Computed values

According to optB86b-vdW on r2SCAN geometries, Pt on Ta's site in Ta4N5 [I4/m] (rich limits set by the pure elements or spontaneous vacancies, ignoring other compounds) (remark: not checked against measurements) has a dissolution energy of Pt from bulk Pt (Ta-rich) of 5.54 eV and a dissolution energy of Pt from bulk Pt (N-rich) of 2.98 eV.
According to r2SCAN on HSE06 geometries, B on C's site next to Mg on C's site in C [Fd-3m] (charge +1, spin 1, about C3v symmetry, nucleus: B with 3 C at 1.53 Å and 1 Mg at 1.87 Å, part of the defect, 3.26 Å from the atom with the most spin) has a ¹¹B nuclear quadrupole coupling eQV_zz/h of 4.74 MHz and a ∫(ρ↑ − ρ↓) dV over the atom's Voronoi cell of -0.002 electrons.
At the r2SCAN meta-GGA level, an O atom (bonded to 3 Ga; 3.07 Å from the defect) at an O vacancy (charge +2; the missing O was bonded to 3 Ga; nearest metals Ga at 1.9 Å, Ga at 1.9 Å, Ga at 2.0 Å, Ga at 3.5 Å and Ga at 3.6 Å) in amorphous In-Ga oxide (In:Ga = 1:5) (remark: not checked against measurements; a learned potential made the glass; without the cell's charged background, about 0.2 eV higher per unit of positive charge; with the core hole its sign may differ) shows an initial-state oxygen 1s core-electron binding energy minus its mean value in the film without defects of 0.36 eV and a defect-induced initial-state shift in the O 1s binding energy of the same atom of 0.29 eV.
At the ωB97M-V//r2SCAN+rVV10 level, the reaction Sn* + 4 F* + 4 HCOOH(g) → Sn vacancy + Sn(HCOO)4(g) + 4 HF(g) at a top Sn atom (originally bonded to 6 F) on (001)-oriented SnF4 surface (periodic surface cell, 1.65 nm² in area) (remark: r2SCAN+rVV10 missed its lab check on which materials etch) shows an energy change of the overall reaction per etched atom of 3.89 eV.
According to HSE06 hybrid DFT, C on O's site next to La on Hf's site in monoclinic HfO2 [P21/c] (on the O site with 3 Hf neighbours at a mean 2.08 Å, net spin 2 μB at charge +1 and 1 μB at charge 0, in a metastable form at charge 0) (remark: it has rearranged away from the named sites; one charge is never the lowest (negative U); such energies were too low in their lab check) has a vertical transition energy for radiative electron capture, initial charge state +1 of 1.58 eV and a vertical photoionization energy for electron emission from charge state 0 of 3.91 eV.
At the RPBE//r2SCAN+rVV10 level, the reaction O(surface) + 2 HF(g) → 2 F(surface) + H2O(g) on initially bare α-quartz SiO2(0001), closed by siloxane bridges, after replacing 4.9 O per nm² by 2 F each (1.44 nm² cell) (remark: not checked against measurements; a rebuilt layer, which a real surface needn't reach) shows an average ΔE of reaction over the coverage range from 3.5 per nm² to the present coverage of -1.20 eV.
According to DD-PBE0, Cl on O's site in amorphous InGaZnO4 of low density (5.24 g/cm³) (at an O site originally bonded to Ga at 1.81 Å, Ga at 1.86 Å, Zn at 2.00 Å) (remark: a learned potential made the glass; not checked against measurements; one site in one model; a lower form exists) has a Fermi level, counted upwards from the conduction band minimum, at which the ion takes two electrons and parts into a neutral O vacancy and a distant ion (charge +1) of -0.05 eV.
According to RPBE//rev-vdW-DF2, HCOOH(ads) → COOH(ads) + H(ads) on Mo(321) at a Br precoverage of 6.3 nm⁻² (slab area 1.11 × 10⁻¹⁴ cm² per cell) (remark: the reactant is unbound in this method, so this means little) has an ETS − EIS, with the adsorbed reactant as initial state of 0.19 eV.
According to B3LYP-D4/C-PCM, the first transition state in the aqueous oxidation of the Si-H bond of Si(OH)3-H by H2O2 with F⁻ (3 further explicit waters, etchant at 1 mol/L, its parts already together, multistep oxidation; at this point: Si-O forms and 3 H transfers) has an internuclear distance of the scissile Si–H bond to the leaving group of 1.525 Å, an abs(ν_imag) of 544 cm-1, an internuclear distance of the nascent Si–O bond of 1.836 Å and a bond angle between the attacking and departing groups of 176 degrees.
At the r2SCAN ΔSCF on r2SCAN+rVV10 geometries level, an I atom (bonded to Si, and to Ti of the surface; one of 2 alike) of intact adsorbed SiH2I2 on clean anatase TiO2(101) (adsorbed at a surface density of 0.86 × 10¹⁴ per cm²) (remark: its lab check passed, but had no case like this; at best metastable, as a reacted form is lower) shows an EB(I 3d5/2) (adsorbate-free surface E_vac = 0, calibrated to one experimental line) of 626.21 eV.
At the r2SCAN+rVV10//rev-vdW-DF2 level, the reaction Ru(C2H5)Cp(CO)2* → Ru(C2H4)Cp(CO)2* + H* on Ru(10-15) precovered with 1.8 (Cp) per nm² (1.69 nm² cell) (remark: the same calculation in rev-vdW-DF2 missed its lab check on clean surfaces' barriers; the barrier may be far too high, as the path may not begin at the reactant's lowest pose) shows an ETS − EIS, with the adsorbed reactant as initial state of 1.04 eV and a transition-state energy referenced to the vapour-phase reactant of -2.51 eV.
According to rev-vdW-DF2, an individual Ag atom on an uncovered GaAs(110) substrate (remark: the same calculation in r2SCAN+rVV10 missed its lab check on barriers) has a lowest hopping diffusion barrier of 0.159 eV and a hopping diffusion barrier along the second easiest direction of 0.781 eV.
According to PBEsol ΔSCF on HSE06+D3(BJ) geometries, an O atom (bonded to 3 Hf at 1.96 to 2.24 Å; 1.9 Å from the defect's centre; 3.8 Å into the amorphous HfO2 from the interface) at an O vacancy (charge +2; 4.2 Å into the amorphous HfO2 from the interface) in a stack of HfO2 (amorphous) on WSe2 (monolayer) (remark: atoms' shifts narrowly missed their lab check; one small model of the interface; atoms move off their sites) has an O 1s core-level shift relative to the same atom in the defect-free structure of 0.80 eV, an initial-state part of the defect-induced O 1s BE shift (same atom, with vs. without the defect) of 0.76 eV and a screening part of the defect-induced O 1s core-level shift (same atom, with vs. without the defect) of 0.04 eV.
At the rev-vdW-DF2 level, S substituting for one Si atom at a depth of 2.3 Å in Mo/Si-terminated tetragonal MoSi2(110) shows a z(S) − z(top atoms of clean surface) of -2.25 Å, a S off-centering distance of 0.06 Å, a closest sulfur–molybdenum contact distance of 2.38 Å, a closest sulfur–silicon contact distance of 2.65 Å, a partial charge on S from Bader analysis of -0.82 e and a maximum displacement of the host atoms of 0.16 Å.
At the rev-vdW-DF2 level, an ordered monolayer of the thiol C2H6S (R-SH → RS* + ½ H2, R = ethyl) on clean Al(111) (3.63 molecules/nm², 1 per cell) (remark: not checked against measurements) shows a φ (uncoated substrate) of 4.25 eV.
According to DFT-LDA, layered hexagonal AlN co-doped with 16.7 cat% Ca and 16.7 cat% Si, held flat (epitaxial constraint: wurtzite-phase (0001), biaxial strain +1%, single quasirandom configuration, Al32Ca8Si8N48) (remark: not checked against measurements) has an energy above the wurtzite film of 381.3 meV per formula unit.
According to binary-encounter-Bethe (BEB) theory on G0W0 levels//ωB97X-D3(BJ), gaseous NbCl5(NCMe) (name: (acetonitrile)pentachloroniobium) (remark: not checked against measurements) has a rate coefficient for ionization by electron impact (Maxwell–Boltzmann distribution, k_BT_e = 2 eV) of 6.7e-16 m³/s, a rate coefficient for ionization by electron impact (Maxwell–Boltzmann distribution, k_BT_e = 3 eV) of 6e-15 m³/s, a rate coefficient for ionization by electron impact (Maxwell–Boltzmann distribution, k_BT_e = 5 eV) of 4.1e-14 m³/s and a rate coefficient for ionization by electron impact (Maxwell–Boltzmann distribution, k_BT_e = 10 eV) of 2.1e-13 m³/s.
At the harmonic transition-state theory on rev-vdW-DF2 level, Rh(CH2CHCH2)(CH2CHCH)(ads) → Rh(CH2CHCH2)(ads) + CH2CHCH(ads) on Rh(100) (remark: this method missed its lab check on barriers) shows a log10 k_fwd (s⁻¹) at 200 °C of 10.2, a log10 k_fwd (s⁻¹) at 300 °C of 10.6, a log10 k_fwd (s⁻¹) at 400 °C of 11.0 and a log10 of the reverse rate constant in s⁻¹ at 300 °C, per site at unit coverages of 10.8.
According to r2SCAN+rVV10, Hf0.5Zr0.5O2 in the tetragonal P42/nmc structure with Al replacing 6.25% of the cations and H replacing 3.12% of the anions (relaxed lattice parameters and positions (zero stress), one Hf15Zr15Al2O62H2 SQS, no configurational averaging) (remark: not checked against measurements; the tetragonal cell is distorted, and is tetragonal only on average) has a theoretical Eg (counting any defect levels) of 4.53 eV.
At the r2SCAN meta-GGA level, a Ga atom (bonded to 4 O; 2.34 Å from the defect) at interstitial H (charge +1; as a hydroxyl; nearest metals Ga at 2.3 Å, Ga at 2.5 Å, Ga at 2.6 Å, In at 2.8 Å and In at 2.9 Å) in amorphous In-Ga oxide (In:Ga = 1:2) (remark: such values missed their lab check; a learned potential made the glass) shows a ⁷¹Ga C_Q of 26.5 MHz and an electric-field-gradient (EFG) asymmetry η of 0.83.
At the r2SCAN on HSE06 geometries level, a manganese–vacancy defect pair (Mn_{Ga}–Va_{N}) in wurtzite GaN [P6_3mc] (charge +3, spin 2, about Cs symmetry, nucleus: Ga with 4 N at 1.93 to 1.99 Å, 3.12 Å from the atom with the most spin, mean of 2 alike) (remark: the isotropic part lacks core polarization; in a test radical the isotropic part was over 25% off the all-electron value) shows an isotropic hyperfine parameter a(⁶⁹Ga) of 18.3 MHz and an anisotropic part (A∥ − a_iso)/2 of the ⁶⁹Ga hyperfine interaction of 1.28 MHz.
According to DFT-LDA, HfO2:La (Pca2₁, 6.25% cation-site substitution, 1.56% of O sites vacant for charge balance) ((111) layer under equibiaxial strain of +1%, one Hf30La2O63 special quasi-random cell, domain-wall-free polarization reversal through the tetragonal phase) (remark: the same calculation in r2SCAN+rVV10 missed its lab check; real films switch at far lower fields) has a homogeneous-switching coercive field from the path's steepest slope, forward of 12.5 MV/cm and an Ec,int from the path's maximum slope, backward direction of 9.4 MV/cm.
According to r2SCAN meta-GGA, an O atom (bonded to 2 Ga and 2 Zn; 3.16 Å from the defect) at an O vacancy holding one H (charge +1; as H on metal; the missing O was bonded to 1 Ga and 3 Zn; nearest metals Zn at 1.9 Å, Zn at 1.9 Å, Ga at 2.4 Å, Zn at 3.0 Å and Ga at 3.4 Å) in amorphous mixed oxide of indium, gallium and zinc in the atomic proportions 1:3:2 (remark: not checked against measurements; a learned potential made the glass; without the cell's charged background, about 0.2 eV higher per unit of positive charge; with the core hole its sign may differ) has an initial-state oxygen 1s core-electron binding energy minus its mean value in the film without defects of 0.66 eV and a defect-induced initial-state shift in the O 1s binding energy of the same atom of -0.32 eV.
At the optB88-vdW//rev-vdW-DF2 level, the splitting of SiH3SiH* into SiH3* and SiH* on the scandium/silicon-terminated (010) face of ScSi (c the shortest axis, b the longest) (remark: the same calculation in rev-vdW-DF2 missed its lab check; the saddle has no imaginary mode on a rigid slab) shows an ETS − EIS, with the adsorbed reactant as initial state of 0.37 eV.